First-principles data

HSE gives CuGa2PS2 (I-4m2) a shear modulus (Hill average) of 42.38 GPa, a Young's modulus (Hill average) of 108.3 GPa, an elastic constant C11 of 152.9 GPa, an elastic constant C12 of 33.06 GPa, an elastic constant C13 of 61.54 GPa and an elastic constant C33 of 114.4 GPa. EAM (force field) gives CoAl3 (P-3m1) a shear modulus (Hill average) of 50.01 GPa, a Young's modulus (Hill average) of 128.8 GPa, an elastic constant C11 of 134.0 GPa, an elastic constant C12 of 67.98 GPa, an elastic constant C13 of 73.79 GPa and an elastic constant C33 of 243.8 GPa. PET-OMat-S (machine-learned potential) gives CdSn3Se4 (R-3m) a shear modulus (Hill average) of 16.95 GPa, a Young's modulus (Hill average) of 45.67 GPa, an elastic constant C11 of 70.18 GPa, an elastic constant C12 of 38.94 GPa, an elastic constant C13 of 40.22 GPa and an elastic constant C33 of 68.16 GPa. SevenNet-0 (machine-learned potential) predicts that Au5Cu4 (#139) has a shear modulus (Hill average) of 19.59 GPa, a Young's modulus (Hill average) of 56.16 GPa, an elastic constant C11 of 159.1 GPa, an elastic constant C12 of 130.3 GPa, an elastic constant C13 of 134.5 GPa and an elastic constant C33 of 150.9 GPa. PET-OMat-S (machine-learned potential) gives BaMg2AuSi (#107) a shear modulus (Hill average) of 23.83 GPa, a Young's modulus (Hill average) of 61.05 GPa, an elastic constant C11 of 83.31 GPa, an elastic constant C12 of 21.35 GPa, an elastic constant C13 of 36.01 GPa and an elastic constant C33 of 65.19 GPa. GGA-PBEsol gives zinc metagermanate ilmenite a shear modulus (Hill average) of 55.89 GPa, a Young's modulus (Hill average) of 152.4 GPa, an elastic constant C11 of 357.9 GPa, an elastic constant C12 of 162.2 GPa, an elastic constant C13 of 101.9 GPa and an elastic constant C33 of 263.6 GPa. Stillinger-Weber (force field) gives CdZn5Se4Te2 (#157) a shear modulus (Hill average) of 32.30 GPa, a Young's modulus (Hill average) of 83.98 GPa, an elastic constant C11 of 117.5 GPa, an elastic constant C12 of 51.79 GPa, an elastic constant C13 of 43.59 GPa and an elastic constant C33 of 117.3 GPa. MACE-MPA-0 (machine-learned potential) predicts that LaAc (#123) has a shear modulus (Hill average) of 16.77 GPa, a Young's modulus (Hill average) of 40.54 GPa, a Poisson's ratio (Hill average) of 0.209, a longitudinal speed of sound in a polycrystal of 2.482 km/s, a transverse speed of sound in a polycrystal of 1.506 km/s and an elastic Debye temperature of 143.6 K. MACE-MPA-0 (machine-learned potential) predicts that Ir3CuAl4 (#123) has a shear modulus (Hill average) of 93.11 GPa, a Young's modulus (Hill average) of 245.3 GPa, an elastic constant C11 of 322.7 GPa, an elastic constant C12 of 169.7 GPa, an elastic constant C13 of 183.5 GPa and an elastic constant C33 of 293.2 GPa. SevenNet-l3i5 (machine-learned potential) predicts that MnAu2Ag6 (C2/m) has a shear modulus (Hill average) of 19.97 GPa, a Young's modulus (Hill average) of 56.25 GPa, a Poisson's ratio (Hill average) of 0.408, a longitudinal speed of sound in a polycrystal of 3.366 km/s, a transverse speed of sound in a polycrystal of 1.325 km/s and an elastic Debye temperature of 171.3 K. SevenNet-0 (machine-learned potential) gives YMn3Al4O12 (#204) (remark: not the ground state) a shear modulus (Hill average) of 110.2 GPa, a Young's modulus (Hill average) of 275.0 GPa, an elastic constant C11 of 319.9 GPa, an elastic constant C12 of 112.7 GPa, an elastic constant C44 of 114.8 GPa and a Poisson's ratio (Hill average) of 0.248. PET-OMat-S (machine-learned potential) predicts that CaAu2Zn2Ga2 (#166) has a shear modulus (Hill average) of 14.81 GPa, a Young's modulus (Hill average) of 41.36 GPa, an elastic constant C11 of 123.9 GPa, an elastic constant C12 of 74.66 GPa, an elastic constant C13 of 44.78 GPa and an elastic constant C33 of 68.17 GPa.